[DFT-LDA] InGa3AsSb3 (space group Pmm2), neutral In vacancy, 32-atom cell, from the pure elements (remark: doubtful: it includes the strain energy of another functional's geometry): formation enthalpy = 2.4 eV